Computed values

We ran r2SCAN on VGa12Al6 [R-3] and found that its volume-normalized absorption cross section of a small nanosphere in water (400–700 nm) is 7.0 μm²/μm³ and its volume-normalized absorption cross section of a small nanosphere in water (700–1350 nm) is 2.3 μm²/μm³.

We ran r2SCAN on La2Rh2Al [C2/c] and found that its volume-normalized absorption cross section of a small nanosphere in water (400–700 nm) is 14 μm²/μm³ and its volume-normalized absorption cross section of a small nanosphere in water (700–1350 nm) is 5.0 μm²/μm³.

When Sr3In3Al2 [C2/m] is calculated with r2SCAN, the volume-normalized absorption cross section of a small nanosphere in water (400–700 nm) is 21 μm²/μm³ and the volume-normalized absorption cross section of a small nanosphere in water (700–1350 nm) is 6.4 μm²/μm³.

When Ba2Au4ZnGa3 [P-4m2] is calculated with r2SCAN, the volume-normalized absorption cross section of a small nanosphere in water (400–700 nm) is 21 μm²/μm³ and the volume-normalized absorption cross section of a small nanosphere in water (700–1350 nm) is 4.9 μm²/μm³.

We ran r2SCAN on Sc3Zr3RuTe2 [P-62m] and found that its volume-normalized absorption cross section of a small nanosphere in water (400–700 nm) is 16 μm²/μm³ and its volume-normalized absorption cross section of a small nanosphere in water (700–1350 nm) is 4.4 μm²/μm³.

We ran r²SCAN+rVV10 on Zr3TaTe8 [R-3m] and found that its volume-normalized absorption cross section of a small nanosphere in water (400–700 nm) is 17 μm²/μm³ and its volume-normalized absorption cross section of a small nanosphere in water (700–1350 nm) is 7.5 μm²/μm³.

When La2Ru3PtGe4 [P-4m2] is calculated with r2SCAN, the volume-normalized absorption cross section of a small nanosphere in water (400–700 nm) is 15 μm²/μm³ and the volume-normalized absorption cross section of a small nanosphere in water (700–1350 nm) is 7.2 μm²/μm³.

We ran r2SCAN on PtAg2Au6 [C2/m] and found that its volume-normalized absorption cross section of a small nanosphere in water (400–700 nm) is 27 μm²/μm³ and its volume-normalized absorption cross section of a small nanosphere in water (700–1350 nm) is 3.3 μm²/μm³.

When Zr2Pt9Sn [P4/mmm] is calculated with r2SCAN, the volume-normalized absorption cross section of a small nanosphere in water (400–700 nm) is 7.9 μm²/μm³ and the volume-normalized absorption cross section of a small nanosphere in water (700–1350 nm) is 2.2 μm²/μm³.

When ScNi2Sn3 [I4/mmm] is calculated with r2SCAN, the volume-normalized absorption cross section of a small nanosphere in water (400–700 nm) is 15 μm²/μm³ and the volume-normalized absorption cross section of a small nanosphere in water (700–1350 nm) is 5.9 μm²/μm³.

When NiIr3B3 [R-3] is calculated with r2SCAN, the volume-normalized absorption cross section of a small nanosphere in water (400–700 nm) is 14 μm²/μm³ and the volume-normalized absorption cross section of a small nanosphere in water (700–1350 nm) is 4.7 μm²/μm³.

When Ba2LaRh9 [R-3m] is calculated with r2SCAN, the volume-normalized absorption cross section of a small nanosphere in water (400–700 nm) is 15 μm²/μm³ and the volume-normalized absorption cross section of a small nanosphere in water (700–1350 nm) is 3.9 μm²/μm³.